DFT results

1. (0001)-oriented HoNiCu4 surface [P-6m2, #187], non-spin-polarized: PBEsol surface energy 1.79 J/m2
2. (001)-oriented ordered Mg0.5Hg0.25Cd0.25S surface [I-42m, #121]: r2SCAN surface energy 0.71 J/m2
3. (10-11)-oriented ZrRu6P4 surface [P-6m2, #187]: r2SCAN surface energy 2.17 J/m2
4. (120)-oriented PbZn2SiN4 surface [Pmn21, #31]: r2SCAN surface energy 1.40 J/m2
5. (101)-oriented aragonite-type lead carbonate surface: r2SCAN+rVV10 surface energy 0.40 J/m2
6. (310)-oriented Zr5Al3 surface [I4/mcm, #140]: r2SCAN surface energy 1.92 J/m2
7. Hg8In [I4/mmm], (001) surface: r2SCAN+rVV10 (remark: perhaps lowered by a distortion) surface energy 0.50 J/m2
8. (20-21)-oriented Sc2SbTe surface [P63/mmc, #194]: r2SCAN+rVV10 surface energy 0.96 J/m2